First-principles data

At the DFT-HSE06 level, Co_W+V_Se defect complex in free-standing 2H-WSe<sub>2</sub> single layer (remark: such sites, shapes and spins missed their lab check) shows a Co–Se bond length to the nearest neighbor (q = +1) of 2.34 Å, a net Bader charge of Co in the +1 charge state of 0.42 e, an overall spin moment when the charge is 0 of 1 μ_B, a Co–Se bond length to the nearest neighbor (q = 0) of 2.34 Å, a net Bader charge of Co in the 0 charge state of 0.43 e and an overall spin moment when the charge is -1 of 0.0 μ_B.
At the DFT-r2SCAN level, Co incorporated on the Zn sublattice in zinc blende ZnSe shows a nearest-neighbor Co-Se distance (charge state 0) of 2.43 Å, a displacement of Co from the lattice site in charge state 0 of 0.03 Å, a nearest-neighbor Co-Se distance (charge state -1) of 2.39 Å and a displacement of Co from the lattice site in charge state -1 of 0.12 Å.